Calculated properties

MgCNi3 (Pm-3m) by DFT-PBE -> enthalpy of formation -0.2 eV atom⁻¹
HfSi (Cmmm) by DFT-PBE -> enthalpy of formation -0.5 eV atom⁻¹; vs expt.: HfSi (Pnma): formation enthalpy = -142 kJ/mol (298 K)
tetragonal BaFe2As2 (I4/mmm) by DFT-PBE -> enthalpy of formation -0.6 eV atom⁻¹
BaGdMn2O5 (P4/mmm) by PBE+U -> enthalpy of formation -2.8 eV atom⁻¹
AgSb2AlS5 (P3m1) by r²SCAN+rVV10 -> enthalpy of formation -0.5 eV atom⁻¹
Sr2RuNbO6 (I4/m) by revPBE -> enthalpy of formation -2.5 eV atom⁻¹
PdNiGe (P6_3/mmc) by DFT-PBEsol -> enthalpy of formation -0.3 eV atom⁻¹
LiBiZr2O6 (P4/mmm) by DFT (LDA) (remark: doubtful: it includes the strain energy of another functional's geometry) -> enthalpy of formation -2.8 eV atom⁻¹